{"formula": "N at the Σ9 (114)[1-10] symmetric tilt boundary in body-centred cubic Mo", "case": "at interstitial sites, 1.19 atoms nm⁻² of solute", "xc": "LAK + Landauer transport", "remark": "the same calculation in r2SCAN missed its lab check on pure metals' clean boundaries", "segregation-induced change in GB specific resistance [fΩ m²]": -0.004, "Sharvin-corrected specific resistance [fΩ m²]": 0.953, "mean electron reflectance [%]": 53.0, "area-normalized Landauer conductance [×10¹⁵ S/m²]": 0.5567}
{"formula": "Ru at the Σ5 (001) twist grain boundary in fcc Cu", "case": "substituting for Cu, 3.13 solute atoms per nm²", "xc": "PBEsol + Landauer transport", "remark": "the same calculation in r2SCAN missed its lab check on pure metals' clean boundaries; what a magnetic solute adds depends strongly on the functional; the functionals differ on the solute's moment; may not be converged; its magnetic state is unsure", "segregation-induced change in GB specific resistance [fΩ m²]": 0.455, "Sharvin-corrected specific resistance [fΩ m²]": 0.615, "mean electron reflectance [%]": 40.6, "area-normalized Landauer conductance [×10¹⁵ S/m²]": 0.6599}
{"formula": "interstitial C atom at the asymmetric 53° (12 -10 -2 3)/(-4 -6 10 13) GB in hcp Ru", "case": "site ranked 117 of 123 by stability with a machine-learned interatomic potential (1 = most stable), 0.77 solute atoms/nm²", "xc": "PBEsol + Landauer transport", "remark": "the same calculation in r2SCAN missed its lab check on pure metals' clean boundaries", "segregation-induced change in GB specific resistance [fΩ m²]": 0.016, "Sharvin-corrected specific resistance [fΩ m²]": 0.803, "mean electron reflection probability for incidence from the (12 -10 -2 3) grain [%]": 52.3, "mean electron reflection probability for incidence from the (-4 -6 10 13) grain [%]": 59.5, "area-normalized Landauer conductance [×10¹⁵ S/m²]": 0.6960}